Simulation summary

[HSE06 on r²SCAN geometries] low-density a-InGaZnO4 model with ρ = 5.24 g·cm⁻³, O atom (bonded to 2 Ga and 2 Zn at 1.88 to 2.08 Å), melt-quench model no. 8, without defects (remark: such values missed their lab check; a learned potential made the glass): ¹⁷O quadrupole coupling constant (C_Q) = -3.04 MHz
[HSE06-D3(BJ)//r²SCAN+rVV10] non-crystalline SiO2 with 4.1 surface OH groups per square nanometer, tetrakis(dimethylamido)hafnium adsorbed on a full inhibitor layer of 1,3-diisopropylimidazol-2-ylidene (bound by IiPr + H* → C9H17N2*; 0.7 per nm²), simulation cell cross-section 1.45 nm² (remark: not checked against measurements; includes a rearrangement of the surface; one patch of a glass that a learned potential made; the slab has a lower form): ΔE_ads for the molecularly adsorbed state (negative = stable) = -1.40 eV